DFT results

V2RhC [P63/mmc], neutral Rh vacancy, 32-atom cell
functional: r2SCAN-L
electronic DOS in a window of about ±0.4 eV centered on the Fermi energy: 0.794 states/eV per atom

VGa2Al8 [P-1, #2]
functional: PBEsol
electronic DOS in a window of about ±0.4 eV centered on the Fermi energy: 0.429 states/eV per atom

AgZn4 [C2/m], neutral Zn-on-Ag antisite, 30-atom cell
functional: r²SCAN
mean radial shift ⟨Δr⟩ of the defect's first neighbours (negative if inward): -0.032 Å
greatest distance moved by any host atom: 0.056 Å

YNb3Fe8 [P3m1], neutral N interstitial, 36-atom cell
functional: PBEsol
electronic DOS in a window of about ±0.4 eV centered on the Fermi energy: 1.232 states/eV per atom
spin polarisation near the Fermi level: -9.99 %
net magnetic moment of the simulation cell (spin only): 19.56 μ_B
maximum local spin moment: 1.489 μ_B

Ta2NbAl2, (100) film, roughly 14 angstroms thick, using the ordered phase's crystallographic axes, outermost aluminum atoms replaced by indium
functional: optB88-vdW
electronic DOS in a window of about ±0.2 eV centered on the Fermi energy: 0.578 states/eV per atom

ordered In1.5Al0.5NAs [Cm, #8], (010) face, 3.6 Å slab
functional: r²SCAN
calculated bandgap energy: 1.8 eV

Ba2UMnS4O2 [I4/mmm, #139]
functional: SOGGA
maximum local spin moment: 4.099 μ_B

Sr2Rh3AgSb4 [P-4m2, #115], neutral Rh antisite on the Sb site (site 2 of 3), 30-site supercell
functional: rev-vdW-DF2
electronic DOS in a window of about ±0.4 eV centered on the Fermi energy: 0.673 states/eV per atom

VB3 [R-3m, #166]
functional: r2SCAN+D3(BJ)
electronic DOS in a window of about ±0.2 eV centered on the Fermi energy: 0.150 states/eV per atom

Pt3O4 [Pm-3n, #223], (111) face, 8.1 Å slab
functional: SOGGA
work function: 5.4 eV

ordered GaTe0.5Se0.5 [P-1, #2], Ge on the Ga site (site 3 of 4), 1 out of 16
functional: rVV10
unit cell dimension a: 4.042 Å
b-axis lattice constant: 6.931 Å
length of lattice vector c: 16.96 Å
average bond length at the dopant site (4 nearest neighbors): 2.630 Å
change in cell volume per atom: 0.386 %

Mg3IrGa3Ge2 [P-62m, #189], (10-10) face, 17.7 Å slab
functional: MGGAC
work function: 4.1 eV

monoclinic fergusonite LuNbO4
functional: WC
calculated bandgap energy: 3.5 eV

TaW2SnS8, sheet
functional: r²SCAN
electronic DOS in a window of about ±0.4 eV centered on the Fermi energy: 0.275 states/eV per atom

VPd2Au2 [I4/mmm, #139], (110) face, 7.8 Å slab
functional: HSE06
work function: 4.8 eV

Rb2Zn3O4 [C2/c], neutral Zn interstitial, 36-atom cell
functional: PBEsol
calculated largest energy gap near the Fermi level: 1.659 eV
calculated ε(lowest unoccupied) − ε(highest occupied): 1.659 eV

GaSF, neutral Ga vacancy in a sheet, 48-site supercell
functional: HSE12s
calculated largest energy gap near the Fermi level: 1.974 eV
calculated ε(lowest unoccupied) − ε(highest occupied): 1.974 eV
net magnetic moment of the simulation cell (spin only): 3 μ_B
maximum local spin moment: 0.586 μ_B

InSiO3 [P-31m, #162], (11-20) face, 4.8 Å slab
functional: LDA
calculated minimum vertical band gap: 2.240 eV

ScIrO4 [P21/c], (001) surface, 10.5 Å film
functional: HISS
IP: 6.7 eV

Na16Ba6N [Im-3m, #229], neutral Na vacancy (6-fold site), 46-site supercell
functional: HSE06
electronic DOS in a window of about ±0.4 eV centered on the Fermi energy: 0.670 states/eV per atom

CsNiBr3 [P63/mmc], neutral Br vacancy, 30-atom cell
functional: PBEsol
net magnetic moment of the simulation cell (spin only): 11 μ_B
maximum local spin moment: 1.368 μ_B

Hf2PtSe4Te2, neutral Te vacancy (next to 3 Hf) in a sheet, 27-site supercell
functional: HISS
calculated largest energy gap near the Fermi level: 0.864 eV
calculated ε(lowest unoccupied) − ε(highest occupied): 0.864 eV

ordered In0.25Ga0.5Al0.25P [I-4, #82], Zn on the Al site, 1 out of 5
functional: PBEsol
ΔE_sub: 1.3 eV

TlCdInBr6 [P312, #149], (11-20) face, 7.0 Å slab
functional: SG4
EA: 4.0 eV

CdSnHg2Se4 [Pmn2_1, #31]
functional: r2SCAN+SOC
electron effective mass m*: 0.39 m0

LaFe3B4O12 [R32], S substituting for O (site 3 of 3), 8.33% S
functional: PBEsol+U
remark: not the ground state
net magnetic moment of the simulation cell (spin only): 15 μ_B
maximum local spin moment: 4.313 μ_B

LaYAsSb [R3m], (11-20) surface, 8.6 Å film
functional: HSE06
EA: 3.6 eV

ScRhAu2 [P4/mmm, #123]
functional: TM
electronic DOS in a window of about ±0.4 eV centered on the Fermi energy: 0.183 states/eV per atom

Co3NiSi2 [Pmn2_1, #31], neutral Si vacancy (next to 8 Co and 2 Ni), 24-atom cell, chemical potentials of the pure elements
functional: PET-OMat-S (machine-learned potential)
formation enthalpy: 3.1 eV

ScZrZn2 [Cmcm, #63]
functional: r²SCAN
electronic DOS in a window of about ±0.2 eV centered on the Fermi energy: 0.737 states/eV per atom

CoPt4 [I4/m, #87], (110) face, 8.6 Å slab
functional: PBEsol
electronic DOS in a window of about ±0.2 eV centered on the Fermi energy: 1.506 states/eV per atom
spin polarisation near the Fermi level: -19.80 %
maximum local spin moment: 2.019 μ_B

ilmenite FeTiO3
functional: PBEsol
electronic DOS in a window of about ±0.4 eV centered on the Fermi energy: 0.382 states/eV per atom
spin polarisation near the Fermi level: -99.60 %
maximum local spin moment: 3.494 μ_B
lab value: ordered moment 4 μB (ilmenite, for Fe)